Computed values

## RbPSeS2 in #71
r2SCAN+rVV10 results
rms displacement along one axis at 298 K (Rb): 0.179 Å
rms displacement along one axis at 298 K (P): 0.142 Å
rms displacement along one axis at 298 K (Se): 0.159 Å
rms displacement along one axis at 298 K (S): 0.172 Å

## Ca2Zr3O8 in #12
DFT (r2SCAN) results
rms displacement along one axis at 298 K (Ca): 0.083 Å
rms displacement along one axis at 298 K (Zr): 0.071 Å
rms displacement along one axis at 298 K (O): 0.082 Å

## AgCuHgSnS4 in #82
DFT (r2SCAN) results
rms displacement along one axis at 298 K (Ag): 0.177 Å
rms displacement along one axis at 298 K (Cu): 0.143 Å
rms displacement along one axis at 298 K (Hg): 0.161 Å
rms displacement along one axis at 298 K (Sn): 0.104 Å
rms displacement along one axis at 298 K (S): 0.119 Å

## Bi2FeO(SeO3)2Cl3 in P21/m
r2SCAN+U+rVV10 results
rms displacement along one axis at 298 K (Bi): 0.108 Å
rms displacement along one axis at 298 K (Fe): 0.087 Å
rms displacement along one axis at 298 K (Se): 0.089 Å
rms displacement along one axis at 298 K (Cl): 0.129 Å
rms displacement along one axis at 298 K (O): 0.106 Å

## BaMo3Te3 in #176
r2SCAN+rVV10 results
rms displacement along one axis at 298 K (Ba): 0.107 Å
rms displacement along one axis at 298 K (Mo): 0.070 Å
rms displacement along one axis at 298 K (Te): 0.089 Å

## Cu3TaTeS3 in R3m
DFT (r2SCAN) results
rms displacement along one axis at 298 K (Cu): 0.119 Å
rms displacement along one axis at 298 K (Ta): 0.078 Å
rms displacement along one axis at 298 K (Te): 0.099 Å
rms displacement along one axis at 298 K (S): 0.098 Å

## Rb2CaEuSb2 in P-4m2
r2SCAN+rVV10 results
rms displacement along one axis at 298 K (Rb): 0.196 Å
rms displacement along one axis at 298 K (Ca): 0.130 Å
rms displacement along one axis at 298 K (Eu): 0.128 Å
rms displacement along one axis at 298 K (Sb): 0.130 Å

## Ba2Ag2SeSF2 in P4mm
DFT (r2SCAN) results
rms displacement along one axis at 298 K (Ag): 0.151 Å
rms displacement along one axis at 298 K (Ba): 0.097 Å
rms displacement along one axis at 298 K (Se): 0.104 Å
rms displacement along one axis at 298 K (S): 0.108 Å
rms displacement along one axis at 298 K (F): 0.111 Å

## Cu2CdGeTe2Se2 in #5
r2SCAN+rVV10 results
rms displacement along one axis at 298 K (Cu): 0.137 Å
rms displacement along one axis at 298 K (Cd): 0.135 Å
rms displacement along one axis at 298 K (Ge): 0.102 Å
rms displacement along one axis at 298 K (Te): 0.110 Å
rms displacement along one axis at 298 K (Se): 0.110 Å

## Ca2GeBr6 in #162
r2SCAN+rVV10 results
rms displacement along one axis at 298 K (Ca): 0.150 Å
rms displacement along one axis at 298 K (Ge): 0.146 Å
rms displacement along one axis at 298 K (Br): 0.152 Å

## zinc tetraborate in #63
DFT (r2SCAN) results
rms displacement along one axis at 298 K (Zn): 0.065 Å
rms displacement along one axis at 298 K (B): 0.057 Å
rms displacement along one axis at 298 K (O): 0.059 Å

## Cr3B2 in #127
DFT (r2SCAN) results
rms displacement along one axis at 298 K (Cr): 0.051 Å
rms displacement along one axis at 298 K (B): 0.060 Å

## ilmenite-type MnGeO3 in R-3
r2SCAN+U results
rms displacement along one axis at 298 K (Mn): 0.077 Å
rms displacement along one axis at 298 K (Ge): 0.059 Å
rms displacement along one axis at 298 K (O): 0.072 Å

## Cr2VO5 in I41/amd
r2SCAN+U results
rms displacement along one axis at 298 K (Cr): 0.062 Å
rms displacement along one axis at 298 K (V): 0.058 Å
rms displacement along one axis at 298 K (O): 0.082 Å

## MgCrN2 in #194
DFT (r2SCAN) results
rms displacement along one axis at 298 K (Mg): 0.058 Å
rms displacement along one axis at 298 K (Cr): 0.044 Å
rms displacement along one axis at 298 K (N): 0.055 Å

## ordered Zr0.5Ti0.5N in #166
DFT (r2SCAN) results
rms displacement along one axis at 298 K (Zr): 0.054 Å
rms displacement along one axis at 298 K (Ti): 0.063 Å
rms displacement along one axis at 298 K (N): 0.060 Å